LiGe3P3 (#55) was studied in r²SCAN, where its net magnetic moment μ equals 0.00 μB/atom.
CrW8 (#139) was studied in GGA-PBEsol, where its net magnetic moment μ equals 0.00 μB/atom.
YOS (#64) was studied in r²SCAN, where its net magnetic moment μ equals 0.00 μB/atom.
Within r²SCAN, Be2Pt3 (#164) is found to have a net magnetic moment μ of 0.00 μB/atom.
ordered Cd0.5Zn0.5SiP2 (#82) was studied in r2SCANh, where its net magnetic moment μ equals 0.00 μB/atom.
Within r²SCAN, RhBaAs (#198) is found to have a net magnetic moment μ of 0.00 μB/atom.
Within r²SCAN, VHf4N4 (#87) is found to have a net magnetic moment μ of 0.14 μB/atom.
HfIn7Ag8Te8Se8 (#5) was studied in r2SCAN+rVV10 (remark: the magnetic order is undecided), where its net magnetic moment μ equals 0.00 μB/atom.
Within r²SCAN, VHf15O32 (#229) (remark: the magnetic order is undecided) is found to have a net magnetic moment μ of 0.02 μB/atom.
Nb4Ti3Ra2O18 (#14) was studied in r²SCAN, where its net magnetic moment μ equals 0.00 μB/atom.
Within HSE06+D3, Be4CdTe5 (#82) is found to have a net magnetic moment μ of 0.00 μB/atom.
ordered NbW0.5Mo0.5 (#71) was studied in r²SCAN, where its net magnetic moment μ equals 0.00 μB/atom.
Within HSE, Fe2GeO5 (#2) is found to have a net magnetic moment μ of 0.00 μB/atom.
Al4PtTh (#63) was studied in r²SCAN, where its net magnetic moment μ equals 0.00 μB/atom.
Bi4Si5O18As (#6) was studied in HSE (remark: the magnetic order is undecided), where its net magnetic moment μ equals 0.04 μB/atom.
Within r2SCAN+D4, GeAs2Te4 (#160) is found to have a net magnetic moment μ of 0.00 μB/atom.
Within r2SCANh, ZrSn15O32 (Fmmm) is found to have a net magnetic moment μ of 0.00 μB/atom.
InPd3Sb2 (#63) was studied in r²SCAN, where its net magnetic moment μ equals 0.00 μB/atom.
Within r²SCAN, Au2CdF8 (#124) is found to have a net magnetic moment μ of 0.00 μB/atom.
Within r²SCAN, Ba2GeSe (#12) is found to have a net magnetic moment μ of 0.00 μB/atom.
AlLaH6 (#166) was studied in r²SCAN, where its net magnetic moment μ equals 0.00 μB/atom.
ordered Cu2Sn0.25Si0.75S3 (#1) was studied in B3LYP, where its net magnetic moment μ equals 0.00 μB/atom.
Within r²SCAN, FeWB (#62) is found to have a net magnetic moment μ of 0.00 μB/atom.
Within HSE, Al2Sr3O6 (#166) is found to have a net magnetic moment μ of 0.00 μB/atom.
Within r²SCAN, GaGeO3 (#162) is found to have a net magnetic moment μ of 0.00 μB/atom.
matlockite-type SrClF (P4/nmm) was studied in HSE, where its net magnetic moment μ equals 0.00 μB/atom.
Within r²SCAN, Rh3LuB (#221) (remark: the magnetic order is undecided) is found to have a net magnetic moment μ of 0.09 μB/atom.
In2Pt2Sc (#164) was studied in r²SCAN, where its net magnetic moment μ equals 0.00 μB/atom.
Ag3GeO4 (#5) was studied in r²SCAN, where its net magnetic moment μ equals 0.12 μB/atom.
Within r²SCAN, CuKTe (#194) is found to have a net magnetic moment μ of 0.00 μB/atom.
RuReTa2 (#225) was studied in r²SCAN, where its net magnetic moment μ equals 0.00 μB/atom.
Within r²SCAN, Fe2Zn5 (P3m1) is found to have a net magnetic moment μ of 0.72 μB/atom.